[r2SCAN+U fit to orders] CrMgK₂F₆ in P4/mmm, transition: Néel: Weiss temperature θ from a fit to spin-configuration energies = -32 K
[r2SCAN] Ir₄RaB₄ in P4₂/n: theoretical density = 13.95 g cm⁻³, energy above the convex hull of competing phases = 62 meV atom⁻¹, cohesive energy (E_coh) = 6.42 eV/atom, total DOS at the Fermi energy = 0.45 per eV per atom